Computed values

Calculations on Hf3B4 (space group Immm) with r²SCAN yield a resistivity temperature coefficient α at room temperature of 0.45 % per K, a volume resistivity at 77 K of 1.5 μΩ cm, a resistivity of a 8 nm nanowire along the most favorable of the three axes at room temperature of 17 μΩ cm, a current-weighted average electron MFP ⟨ℓ⟩ at room temperature of 12 nm, a Drude momentum relaxation time at room temperature of 18 fs and an electronic thermal conductivity from the Wiedemann–Franz law at room temperature of 52 W/m-K. With r²SCAN+rVV10, we obtain for RbGdSe2 (space group R-3m) (for T = 300 K) a median free path ℓ of the phonons that carry heat of 18 nm, a median heat-carrier speed of 1.7 km s⁻¹ and a thermal-conductivity-weighted median phonon lifetime of 10 ps. With HSE06 + spin-orbit coupling, we obtain for TlC3H2Se (space group P-1) a carrier concentration n = p in the undoped material at 900 K of 2e+15 per cm³. With r²SCAN, we obtain for KAgZrSeS2 (space group P21/m) a cV(298 K) of 0.370 J/(g K). With r²SCAN + spin-orbit coupling, we obtain for holes in CaMo2O7 (space group P21) (remark: The holes are so heavy that they may hop rather than move in bands, which the calculation assumes) a Seebeck coefficient (1e+18 cm⁻³ doping, 300 K) of 819 uV/K, a Seebeck coefficient (1e+19 cm⁻³ doping, 300 K) of 621 uV/K, a Seebeck coefficient (1e+20 cm⁻³ doping, 300 K) of 422 uV/K and a Seebeck coefficient (1e+21 cm⁻³ doping, 300 K) of 221 uV/K. Calculations on zinc-blende beryllium selenide (space group F-43m) with r²SCAN yield a static εr of 7.5. With r²SCAN+U, we obtain for TiTaMoO6 (space group P-31c) (remark: has imaginary modes) a most negative vibrational frequency of the lattice of -27 cm⁻¹ and a frequency of the highest phonon mode of 764 cm⁻¹. With HSE06 + spin-orbit coupling, we obtain for K2Mg5Sn3 (space group I4/mmm) an intrinsic conductivity per unit relaxation time (σ/τ) at room temperature of 19 ×10¹⁸ per Ω m s, an intrinsic conductivity per unit relaxation time (σ/τ) at T = 600 K of 27 ×10¹⁸ per Ω m s and an intrinsic conductivity per unit relaxation time (σ/τ) at T = 900 K of 37 ×10¹⁸ per Ω m s. Calculations on KLaGeSe4 (space group P21) with r²SCAN+rVV10 and r²SCAN (remark: signs depend on the cell's orientation) yield a piezoelectric charge coefficient d34 of -3.2 pC/N and a piezoelectric charge coefficient d36 of 3.0 pC/N. Calculations on BiMg2InO6 (space group R3) with r²SCAN yield a vibrational contribution to the free energy at 50 K of 66 meV/atom, a vibrational contribution to the free energy at 100 K of 65 meV/atom, a vibrational contribution to the free energy at 200 K of 57 meV/atom, a vibrational contribution to the free energy at 298 K of 42 meV/atom, a vibrational contribution to the free energy at 600 K of -40 meV/atom and a vibrational contribution to the free energy at 1000 K of -204 meV/atom. Calculations on C8H12FeK2N12 (space group R-3) with r²SCAN and r²SCAN+rVV10 yield a highest polar LO phonon frequency of 3643 cm⁻¹. With r²SCAN+U+rVV10, we obtain for CsVBr3 (space group P63/mmc) an rms vibrational amplitude of cesium along a single axis at T = 298 K of 0.166 Å, an rms vibrational amplitude of vanadium along a single axis at T = 298 K of 0.121 Å and an rms vibrational amplitude of bromine along a single axis at T = 298 K of 0.139 Å. Calculations on ScRhSi2 (space group Pnma) with HSE06 + spin-orbit coupling yield a σa/τ (undoped, 300 K) of 100 ×10¹⁸ per Ω m s, a σa/τ (undoped, 600 K) of 100 ×10¹⁸ per Ω m s, a σa/τ (undoped, 900 K) of 97 ×10¹⁸ per Ω m s, a conductivity-to-relaxation-time ratio (undoped, b direction, 300 K) of 250 ×10¹⁸ per Ω m s, a conductivity-to-relaxation-time ratio (undoped, b direction, 600 K) of 250 ×10¹⁸ per Ω m s and a conductivity-to-relaxation-time ratio (undoped, b direction, 900 K) of 250 ×10¹⁸ per Ω m s. With r²SCAN+rVV10, we obtain for Ba4Te3Se (space group Pmmm) (for T = 600 K) a lattice contribution to the thermal conductivity along a within one grain of size 100 nm of 1.6 W/m-K, an intragrain lattice thermal conductivity along b for a grain size of 100 nm of 1.7 W/m-K and a c-axis lattice thermal conductivity of a single 100 nm grain of 1.6 W/m-K. With HSE06 + spin-orbit coupling, we obtain for electrons in Ba4ZrN4 (space group P-1) a highest power factor normalised by the relaxation time at room temperature of 8.2 ×10¹⁰ W/(m K² s), a highest power factor normalised by the relaxation time at 600 K of 17 ×10¹⁰ W/(m K² s) and a highest power factor normalised by the relaxation time at 900 K of 23 ×10¹⁰ W/(m K² s). Calculations on electron transport in hexagonal samarium trihydride (space group P-3c1) with HSE06 yield a highest power factor normalised by the relaxation time at room temperature of 2.8 ×10¹⁰ W/(m K² s), a highest power factor normalised by the relaxation time at 600 K of 7.7 ×10¹⁰ W/(m K² s) and a highest power factor normalised by the relaxation time at 900 K of 14 ×10¹⁰ W/(m K² s). Calculations on holes in Bi2ZnPdO6 (space group R3) with HSE06 + spin-orbit coupling yield a Seebeck coefficient (1e+18 cm⁻³ doping, 900 K) of 817 uV/K, a Seebeck coefficient (1e+19 cm⁻³ doping, 900 K) of 619 uV/K, a Seebeck coefficient (1e+20 cm⁻³ doping, 900 K) of 421 uV/K and a Seebeck coefficient (1e+21 cm⁻³ doping, 900 K) of 229 uV/K. With HSE06 + spin-orbit coupling, we obtain for holes in MoO2F2 (molybdenum difluoride dioxide) (space group Pmc21) a Seebeck coefficient (1e+18 cm⁻³ doping, 900 K) of 724 uV/K, a Seebeck coefficient (1e+19 cm⁻³ doping, 900 K) of 525 uV/K, a Seebeck coefficient (1e+20 cm⁻³ doping, 900 K) of 327 uV/K and a Seebeck coefficient (1e+21 cm⁻³ doping, 900 K) of 128 uV/K. Calculations on KNaSmTaO5 (space group P4/nmm) with r²SCAN yield a static εr of 12.4. Calculations on holes in Mg2TeO5 (space group C2/c) with r²SCAN + spin-orbit coupling yield a Seebeck coefficient (1e+18 cm⁻³ doping, 900 K) of 830 uV/K, a Seebeck coefficient (1e+19 cm⁻³ doping, 900 K) of 631 uV/K, a Seebeck coefficient (1e+20 cm⁻³ doping, 900 K) of 433 uV/K and a Seebeck coefficient (1e+21 cm⁻³ doping, 900 K) of 238 uV/K. With r²SCAN, we obtain for half-Heusler ScPdSb (remark: signs depend on the cell's orientation) a piezoelectric charge coefficient d14 of 2.6 pC/N. With r²SCAN+rVV10 and r²SCAN, we obtain for KNdGeS4 (space group P21) a frequency of the strongest IR mode of 233 cm⁻¹, a highest infrared intensity among the vibrational modes of 309 km/mol, a total IR intensity of 1887 km/mol and a highest polar LO phonon frequency of 444 cm⁻¹. Calculations on DyAuIn (space group P-62m) with r²SCAN yield a room-temperature resistivity of 40.0 μΩ cm. Calculations on TlGeI3 (space group Pnma) with HSE06 yield an ε_inf of 6.98, a refractive index (RI) of 2.64, an optical birefringence of 0.135, a normal-incidence reflectivity from ε∞ of 0.203 and an electronic part of the polarisability (αel) of 28.5 Å³ per formula unit.